First-principles data

When the (001) surface plane of ThCr2Si2-type Co2LaSi2 is calculated with r2SCAN meta-GGA, the surface formation energy is 1.42 J/m².
When orthorhombic CaB2C6 (space group No. 42) is calculated with perturbation theory (r²SCAN), the high-frequency dielectric constant used as input to AMSET is 10.2.
We ran r²SCAN+rVV10 on 2H-WSe2 and found that its mass per unit volume is 9.15 g/cm³, its formation energy ΔEcp relative to the most competing phases is -614 meV/atom and its crystal binding energy relative to isolated atoms is 5.21 eV/atom. In the lab, it shows a density of 9.2 g/cm³ and a cohesive energy of 5.13 eV per atom (heats of formation).
We ran r²SCAN+rVV10 on the (110) surface plane of B20 CoSi (nonmagnetic calculation) and found that its surface formation energy is 2.48 J/m².
We ran r2SCAN meta-GGA on monoclinic Zn9Ni3Zr (space group No. 12) and found that its calculated bandgap energy is 0.00 eV.
When orthorhombic Cs2GeTe4 (space group No. 62) is calculated with r2SCAN meta-GGA, the mass per unit volume is 4.84 g/cm³, the formation energy ΔEcp relative to the most competing phases is 8 meV/atom and the crystal binding energy relative to isolated atoms is 2.77 eV/atom. In experiments on Cs2GeTe4 (orthorhombic), the density is 5.06 g/cm³ (single crystal, X-ray density from lattice parameters).
When rhombohedral RuRbF6 (space group No. 166) is calculated with r2SCAN meta-GGA, the volume per atom is 16.2 A^3/atom.
When Co2VGe (space group Fm-3m) is calculated with r2SCAN meta-GGA, the mass per unit volume is 8.56 g/cm³, the formation energy ΔEcp relative to the most competing phases is 36 meV/atom, the crystal binding energy relative to isolated atoms is 4.73 eV/atom and the DOS(EF) is 0.72 per eV per atom.
When cubic NiMg3O4 (space group No. 221) (transition: Néel) is calculated with HSE06 fit to orders, Monte Carlo, the antiferromagnetic ordering temperature T_N by HSE06 total-energy mapping is 338 K.
When monoclinic SrLiSbS3 (space group No. 14) is calculated with HSE06 hybrid DFT, the calculated smallest direct gap is 2.51 eV and the calculated band-gap energy (incl. SOC) is 2.45 eV.
When the (100) surface plane of monoclinic Ti2LiS4 (space group No. 12) is calculated with r²SCAN+rVV10, the work function is 3.21 eV.
We ran r²SCAN+rVV10 on WZ InP and found that its E_form is -0.35 eV/atom. When InP (F-43m) is measured, the formation enthalpy is -88.7 kJ/mol (298 K).
When orthorhombic ordered Sr0.75Ca0.25O (space group No. 44) is calculated with r2SCAN meta-GGA, the B0 is 79 GPa.
We ran r²SCAN+rVV10 on the (103) surface of ZnAlBS4 (space group I-4) and found that its surface formation energy is 0.69 J/m².
When triclinic Cr5P4O16 (space group No. 2) (temperature: 300) is calculated with Boltzmann equation in the hybrid HSE06, the mode-averaged relative phonon linewidth ⟨Γ/ω⟩ (HSE06 + BTE, 300 K) is 1.91 % and the coherence (tunnelling) conductivity normalised to total κL at room temperature (HSE06 + BTE) is 10.27 %.
When orthorhombic AgPS (space group No. 62) is calculated with HSE06 hybrid DFT, the calculated smallest direct gap is 1.04 eV and the calculated band-gap energy (incl. SOC) is 0.86 eV.